DFT-r2SCAN gives the gold aluminum germanide Au6Al2Ge [C2/m] a mean ε2 over 800–2500 nm (interband only, no Drude term) of 56. DFT-r2SCAN predicts that TaCo5Ga4 intermetallic [P4/mmm] (remark: metallic, and in good metals electrons carry most of the heat) has a Pugh ratio (K/G) of 1.89, a longitudinal elastic wave velocity (vl) of 5.41 km/s, a vt of 3.01 km/s, an average elastic wave velocity vm of 3.36 km/s, a TD of 433 K and a minimal lattice thermal conductivity (k_min) of 1.2 W/mK. r2SCAN+U gives SrFe(PO4)2 [P-1] a mean Bader basin volume V_Bader of Sr of 17.1 Å3, a mean Bader basin volume V_Bader of Fe of 7.9 Å3, a mean Bader basin volume V_Bader of P of 2.8 Å3 and a mean Bader basin volume V_Bader of O of 15.6 Å3. DFT-r2SCAN predicts that the strontium zinc silicide SrZn4Si3 [P4/mmm] has an average volume per atom of 18.1 A^3/atom. DFT-r2SCAN predicts that Ra3In2O6 [I4/mmm] has an occupation n_5s per In atom of 0.6, a band center ε_5s − E_VBM of occupied In states of -4.81 eV, an occupation n_5p per In atom of 0.8, a band center ε_5p − E_VBM of occupied In states of -2.80 eV, an occupation n_2p per O atom of 5.2 and a band center ε_2p − E_VBM of occupied O states of -1.35 eV. r2SCAN shifted to the HSE06 gap predicts that aluminum tantalate [P2_1/c] has a refractive index n for 589 nm light polarised at 25° to the c axis of 2.03, a refractive index along the b axis at 589 nm of 2.06 and a refractive index at 589 nm in a direction 49° from the a axis of 2.20. r2SCAN+U shifted to the HSE06 gap predicts that Sr2Ni(SeO3)2Cl2 [P2_1/c] has a lowest photon energy with direct absorption coefficient α_dir ≥ 1 μm⁻¹ of 5.25 eV, a calculated offset of the absorption onset above the band gap of 0.25 eV, a lowest photon energy with direct absorption coefficient α_dir ≥ 10 μm⁻¹ of 6.16 eV, an α_direct at λ = 589 nm of 0.00 per μm and an ideal solar conversion efficiency of a 0.5 micron thick PV cell without phonon-assisted absorption of 0.0 %. DFT-r2SCAN predicts that the yttrium rhodium platinum germanide Y2Rh3PtGe4 [P-4m2] has a G of 49.5 GPa, an E of 134 GPa, a lateral contraction ratio ν of 0.35, a mass density of 9.14 g/cm3, a bulk modulus B of 153 GPa and a universal anisotropy factor AU of 0.10. r2SCAN+rVV10 predicts that the yttrium selenide Y3Se2 [P-3m1] has a μ_0M_s of 0.079 T and a spin polarization of the density of states at the Fermi level of 2 %. DFT-r2SCAN predicts that Ag2Sn [I4/mmm] (remark: elastically unstable) has a stiffness coefficient c11 of 78.4 GPa, a stiffness coefficient c12 of 81.6 GPa, a stiffness coefficient c13 of 69.6 GPa, a stiffness coefficient c33 of 136 GPa, a stiffness coefficient c44 of 33.8 GPa and a stiffness coefficient c66 of 20.7 GPa. DFT-r2SCAN predicts that Rb3Ba2PaO6 [C2/m] has a me* along b of 3.2 m₀, a me* (6° from a*) of 3.9 m₀ and a me* at 6° from c of 5.2 m₀. r2SCAN+rVV10 gives Tl2CuICl3 [Immm] a N(EF) including spin-orbit coupling of 0.20 per eV per atom. r2SCAN+rVV10 gives LiHgVO4 [P-421m] an E_form of -1.95 eV/atom. DFT-r2SCAN predicts that BaZnGaAl2 intermetallic [I4mm] has a free-carrier plasma energy without interband screening of 4.57 eV, a minimum unscreened ħω_p over polarizations of 3.06 eV, a lowest bulk plasmon energy of 11.80 eV, a percentage of solar radiation absorbed by an opaque slab of 42 %, a luminous transmittance T_lum for a 10 nm thin film of 17 % and an energy width ΔE of the hyperbolic window of 0.00 eV. r2SCAN+SOC predicts that the potassium thorium iodide K2ThI6 [P-31m] has a valence-band spin splitting of 0.00 meV, an α (VB spin splitting) of 0.00 eV Å, a spin splitting of the conduction band of 0.00 meV and a conduction-band spin-splitting constant α of 0.00 eV Å. DFT-r2SCAN predicts that LaYRh2In4 intermetallic [Amm2] has a mean net atomic charge of La from Bader analysis of 1.38 e, a mean net atomic charge of Y from Bader analysis of 1.66 e, a mean net atomic charge of Rh from Bader analysis of -1.29 e and a mean net atomic charge of In from Bader analysis of -0.11 e. DFT-r2SCAN predicts that Rh3Pt3Sn2 intermetallic [Pmmm] has an E_form of -0.36 eV/atom. DFT-r2SCAN predicts that Sc4AuAl3 intermetallic [P4/mmm] has a stiffness coefficient c11 of 106 GPa, a stiffness coefficient c12 of 82.9 GPa, a stiffness coefficient c13 of 76.9 GPa, a stiffness coefficient c33 of 107 GPa, a stiffness coefficient c44 of 78.6 GPa and a stiffness coefficient c66 of 77.0 GPa. r2SCAN+rVV10 predicts that the rubidium thallium indium bromide RbTl3In2Br6 [C2/m] has a ΔE(VB1–VB2) of 0.28 eV. r2SCAN+U gives Pu2BrCl4 [R-3m] an ε″ (interband, 0.5 eV) of 0.00, an ε″ (interband, 0.75 eV) of 0.00, an ε″ (interband, 1 eV) of 0.17, an ε″ (interband, 1.25 eV) of 0.09, an ε″ (interband, 1.5 eV) of 0.20 and an ε″ (interband, 2 eV) of 0.25. DFT-r2SCAN predicts that La4Pt3Au intermetallic [Pmm2] (remark: metallic, and in good metals electrons carry most of the heat) has a Pugh ratio (K/G) of 4.35, a longitudinal elastic wave velocity (vl) of 3.20 km/s, a vt of 1.34 km/s, an average elastic wave velocity vm of 1.52 km/s, a TD of 153 K and a minimal lattice thermal conductivity (k_min) of 0.37 W/mK. DFT-r2SCAN predicts that Ca2Pt3AuGe4 [P-4m2] has a reflectivity (450 nm) of 48 %, a reflectivity (550 nm) of 60 %, a reflectivity (633 nm) of 65 % and a reflectivity (650 nm) of 66 %. r2SCAN+rVV10 predicts that C12H12N2O2 [P2_1/c] has a me* (32° from a*) of 1.2 m₀, a me* along b of 2.0 m₀ and a conduction-band effective mass at 7° from [101] of 2.0 m₀. r2SCAN+rVV10 predicts that SnTe [Pm-3m] has a reflectivity (450 nm) of 70 %, a reflectivity (550 nm) of 57 %, a reflectivity (633 nm) of 45 % and a reflectivity (650 nm) of 43 %. DFT-r2SCAN predicts that BaCuGe2 [R-3m] has a L* value of 75, an a* value of 2, a color parameter b* of -2 and a CIELAB chroma C* of 3. DFT-r2SCAN gives the cobalt gallium boride Co10GaB3 [Fm-3m] a Co–B nearest-neighbor distance of 2.02 angstrom and a Co–Ga nearest-neighbor distance of 2.36 angstrom. r2SCAN+U gives the francium copper iron fluoride Fr2Cu3FeF12 [C2/m] a Fe–F nearest-neighbor distance of 1.89 angstrom, a Cu–F nearest-neighbor distance of 1.90 angstrom and a Fr–F nearest-neighbor distance of 3.05 angstrom. DFT-r2SCAN gives BaY4In5 intermetallic [P4/mmm] (remark: metallic, and in good metals electrons carry most of the heat) a Pugh ratio (K/G) of 2.51, a longitudinal elastic wave velocity (vl) of 3.54 km/s, a vt of 1.80 km/s, an average elastic wave velocity vm of 2.02 km/s, a TD of 197 K and a minimal lattice thermal conductivity (k_min) of 0.43 W/mK. DFT-r2SCAN predicts that the cerium iron boride Ce5Fe2B6 [R-3m] has a net magnetization of 0.07 μB/atom. r2SCAN+rVV10 shifted to the HSE06 gap predicts that K2AgLaCl6 [P21/c] has a lowest photon energy with direct absorption coefficient α_dir ≥ 1 μm⁻¹ of 5.39 eV, a calculated offset of the absorption onset above the band gap of 0.27 eV, a lowest photon energy with direct absorption coefficient α_dir ≥ 10 μm⁻¹ of 5.54 eV, an α_direct at λ = 589 nm of 0.00 per μm and an ideal solar conversion efficiency of a 0.5 micron thick PV cell without phonon-assisted absorption of 0.0 %. r2SCAN+rVV10 predicts that LaBi3 intermetallic [I4/mmm] has a ρλ product along the least favorable axis of 14.0 ×10⁻¹⁶ Ω m². DFT-r2SCAN predicts that 193Ir Mössbauer spectroscopy of lanthanum iridium germanide La2Ir5Ge4 [Fmmm] has an average isomer shift relative to Ir metal of -0.38 mm/s.